| formula | symmetry | theory | atomic volume [Å3/atom] |
|---|---|---|---|
| tetragonal KLiS | P4/nmm, tetragonal | r²SCAN+rVV10 | 21.2 |
| P4O3S6 | P21/m | r²SCAN+D4 | 21.3 |
| AgGeF6 | P-1 | r²SCAN+rVV10 | 12.4 |
| cubic Cs2MoI6 | Fm-3m, cubic | r²SCAN+rVV10 | 41.2 |